bare Cu(111) surface, band of the bend of NH bonded to C and two Cu (the 3rd highest in wavenumber of 4 such; one mode per cell) at the reacting site after the step aniline → NHPh* + H* (aniline dissociates at a bond to H), supercell cross-section 0.9 nm² by rev-vdW-DF2 (remark: not checked against measurements; the product may have lower forms) -> IIR per cell (E ⊥ surface) 10 km/mol
SiO2(101) (α-cristobalite, 4.9 single silanols/nm²), band of the bend of OH bonded to Si (the highest in wavenumber of 3 such; one mode per cell) at the reacting site after the step O-H* + Si(nPr)(OMe)3 → O-Si(nPr)(OMe)2* + MeOH, supercell cross-section 1.6 nm² by GGA-PBEsol (remark: not checked against measurements; the product may have lower forms; rough, from few k-points) -> infrared band strength per cell, summed over the two in-plane axes 35 km/mol
AlN(0001) with Al on-top site coverages θ(NH2) = 0.75 and θ(NH3) = 0.25, band of the N-H stretch of hydrogen-bonded NH3 bonded to Al (the lower in wavenumber of 2 such; 3 modes per cell), supercell cross-section 1.0 nm² by r2SCAN+rVV10 (remark: not checked against measurements; the slab has an unscreened polarization field) -> IIR per cell (E ⊥ surface) 1.2 km/mol
H-covered Ge(111) surface, band of the bend of GeH bonded to three Ge (2 modes per cell) at the reacting site before the step GeH3(g) + H* → GeH4(g) (at a surface Ge atom), supercell cross-section 1.2 nm² by GGA-PBEsol (remark: not checked against measurements) -> IIR per cell (E ⊥ surface) 0.0 km/mol